Simulation summary

* amorphous InGaZnO4 cooled from the melt at 270 K/ps, O atom (bonded to 2 In and 1 Zn; 2.80 Å from the defect) at an O vacancy holding one H (charge -1; as H on metal; the missing O was bonded to 1 In, 1 Ga and 2 Zn; nearest metals Ga at 1.9 Å, Zn at 2.4 Å, Zn at 2.5 Å, In at 2.9 Å and Ga at 3.4 Å): LAK on r²SCAN geometries (remark: such values missed their lab check; a learned potential made the glass; it may ionize in a larger cell; metals trap two of the electrons, and in HSE06 such forms are almost never as stable as charge +1) quadrupole coupling C_Q of ¹⁷O 5.11 MHz